Crystal, Symmetry, System, Method, Remark, Result, expt.
TaMoW6, Cmmm, -, hybrid DFT (HSE06), -, VRH shear modulus G 153.4 GPa; VRH-averaged elastic modulus E 394.8 GPa; Poisson's ratio (Hill) 0.287; aggregate compressional wave velocity VP 5.351 km/s; transverse wave speed cT in a polycrystalline solid 2.925 km/s; ΘD (elastic) 385.6 K, -
Hf3PO, "Cmcm, no. 63", -, DFT (r2SCAN), -, formation enthalpy -1.69 eV per atom, -
FrAg2CuSe2, "C2/m, no. 12", -, GAM, -, softest optical mode frequency at q = 0 (negative if unstable) 35.14 1/cm, -
Mn2Fe3Ni2, I4mm, -, DFT-PBEsol, doubtful, formation enthalpy -0.01 eV per atom, -
Pt8Cu3AgGa4, "Immm, no. 71", under an applied pressure of 5 GPa, DFT-PBEsol, -, volume 13.8 Å^3/atom, -
ordered V2Al0.5Ga0.5, "Cmmm, no. 65", -, DFT (r2SCAN), -, formation enthalpy -0.23 eV per atom, -
Pd5AuC2, C2, -, BLYP, doubtful: it includes the strain energy of another functional's geometry, formation enthalpy 0.32 eV per atom, -
YV2O6, "C2/m, no. 12", -, SevenNet-0 (machine-learned potential), doubtful: it relaxed to a cell whose proportions differ from the given one's by over 8%, VRH shear modulus G 28.84 GPa; VRH-averaged elastic modulus E 79.16 GPa; Poisson's ratio (Hill) 0.372; aggregate compressional wave velocity VP 6.469 km/s; transverse wave speed cT in a polycrystalline solid 2.917 km/s; ΘD (elastic) 391.9 K, -
Na2NiO2, "Immm, no. 71", -0.5% equibiaxial strain in (100), DFT (r2SCAN), -, effective mass of electrons 1.33 mₑ, -
tetrataenite (NiFe), -, -, EAM (force field), -, energy relative to the P42/mmc phase 1.75 meV atom⁻¹, -
discandium carbide, "P-3m1, no. 164", -, optB88-vdW, -, DOS within ~0.2 eV of EF 0.930 states/eV per atom; average band velocity magnitude at EF 1.981 10⁵ m/s, -
Hf2Sn3S6Se4, P3m1, at 2 GPa, DFT (LDA), -, harmonic mean of the directional hole effective masses 0.291 mₑ, -
Li4Zn3, "R-3m, no. 166", C2/m before relaxation, WC, without LO-TO splitting, maximum zone-center phonon frequency (no LO-TO splitting) 446 1/cm, -
Mg2CuInSe4, "P1, no. 1", "Cm ordering, 54% unlike pairs", DFT (LDA), doubtful: it includes the strain energy of another functional's geometry, energy per atom referenced to the Cm-ordered phase with 46% unlike pairs 16.99 meV atom⁻¹, -
Cd3Zn3S2Te4, "P3m1, no. 156", -, hybrid DFT (HSE06), -, calculated bandgap 0.93 eV, -
Rb2CuNiCl6, "P-3m1, no. 164", -, PET-OMat-S (machine-learned potential), -, formation enthalpy -1.30 eV per atom, -
SrZrN2, R-3m, -, hybrid DFT (HSE06), -, calculated bandgap 1.17 eV, -
NOBrF4, I4cm, at 1 GPa, HSE06+D3, -, a 6.134 Å; lattice parameter c 10.73 Å; mass density 3.059 g/cm3; mean nearest-neighbor separation 1.655 Å; Br-site bond length averaged over the 4 nearest neighbours 1.894 Å, -
ordered Ca2Sn0.5Ge0.5Te3, "C2/m, no. 12", -, DFT (LDA), doubtful: it includes the strain energy of another functional's geometry, formation enthalpy -1.13 eV per atom, -
wolframite-type indium vanadate, -, +1.6% equibiaxial strain in (001), DFT-PBEsol, -, effective mass of electrons 1.93 mₑ, -
C5H13N3O3, "P-1, no. 2", -, r2SCAN+rVV10, -, calculated min. direct gap 4.213 eV, -
AuAgPd2In2, P3m1, +1% biaxial strain in the (0001) plane, PET-OMat-S (machine-learned potential), -, volume 18.2 Å^3/atom, -
beta-HgS, F-43m, +1.2% uniaxial strain along [110], DFT (r2SCAN), -, mass density 7.361 g/cm3; mean nearest-neighbor separation 2.573 Å; shortest center-to-vertex distance in the S coordination polyhedron 2.573 Å; longest S bond length in the first coordination shell 2.575 Å; mean lateral strain ε_lat -0.465 %, "unstrained HgS (metacinnabar, F-43m): density 7.712 g/cm³ (X-ray)"
Mg2Cu5O7, "Imm2, no. 44", -, PET-OMat-S (machine-learned potential), doubtful: it relaxed to a cell whose proportions differ from the given one's by over 8%; without LO-TO splitting, maximum zone-center phonon frequency (no LO-TO splitting) 547 1/cm, -
xenon, "P6_3/mmc, no. 194", under an applied pressure of 6 GPa, HSE06+BSE, -, n_BSE(589 nm) 1.956, "Xe (solid, Fm-3m) at ambient pressure: refractive index 1.443 (at 546.1 nm, solid at the triple point)"
Rb2AgAsF6, "Fm-3m, no. 225", lattice parameters set to Rb2AgRuF6 values, DFT-PBEsol, -, calculated bandgap 2.07 eV, -
strontium iron niobate, "C2/m, no. 12", under uniaxial strain of -1.2% in the [010] direction, hybrid DFT (HSE06), not the ground state, longest Fe bond length in the first coordination shell 2.027 Å; mean lateral strain ε_lat 0.296 %, -
antimony triiodide, "P-31m, no. 162", -, hybrid DFT (HSE06), -, calculated min. direct gap 2.339 eV, SbI3 (R-3): band gap 2.3 eV
C40 chromium disilicide, -, -, hybrid DFT (HSE06), -, calculated bandgap 1.23 eV, band gap 0.3 eV (approximate value)
europium diselenide, "P4/nmm, no. 129", -, DFT-PBEsol, -, volume 23.2 Å^3/atom, -
Sr2TeCl2, "P-3m1, no. 164", -, HLE16, -, effective mass of electrons 0.70 mₑ, -
Li3MgRe2Pd18, I4mm, -, DFT (r2SCAN), -, DOS within ~0.4 eV of EF 0.901 states/eV per atom, -